Simulation summary

FeCaB14 (Imma, orthorhombic)
functional: DFT-r2SCAN
volume: 8.0 Å³/atom

Mg2K3Cl6F (I4/mmm, tetragonal)
functional: r²SCAN+rVV10
volume: 24.0 Å³/atom

GaPdRhZr (I-4m2, tetragonal)
functional: DFT-r2SCAN
interband ε2 (3 eV): 20
interband ε2 (5 eV): 13

CuWO4 (copper tungstate) (P-1, triclinic)
functional: DFT-r2SCAN
elastic constant (C45): -15.7 GPa
elastic constant (C46): 2.5 GPa
elastic constant (C56): 5.1 GPa

C14H15ClN2OPd (P-1, triclinic)
functional: r²SCAN+rVV10
mean electron effective mass: 6.10 m_e

Sb2AsSe (Cm)
functional: r²SCAN+rVV10
bulk modulus: 42 GPa

Au4NiMg3 (P4/mmm, tetragonal)
functional: DFT-r2SCAN
mean Bader charge (Mg): 1.62 e
mean Bader charge (Ni): 0.24 e
mean Bader charge (Au): -1.28 e

Y5Te (Cm)
functional: DFT-r2SCAN
formation energy: -0.41 eV/atom

Sr2CoUO6 (P21/c)
functional: r²SCAN+U
mean spins with what they induce (Co): 3 μB

RbCO2N5 (Cc, monoclinic)
functional: r²SCAN shifted to the HSE06 gap
refractive index at long wavelengths: 1.68
electronic permittivity: 2.83
refractive index at 589 nm: 1.73
birefringence at long wavelengths: 0.222
birefringence at 589 nm: 0.236
Abbe number: 21

In3Ir2Ti2Hf (Amm2, orthorhombic)
functional: DFT-r2SCAN
interband ε2 (0.5 eV): 40
interband ε2 (0.75 eV): 61
interband ε2 (1 eV): 53
interband ε2 (1.25 eV): 43
interband ε2 (1.5 eV): 43
interband ε2 (2 eV): 26

V4TiFeO12 (C2, monoclinic)
functional: r²SCAN+U
bulk modulus: 54 GPa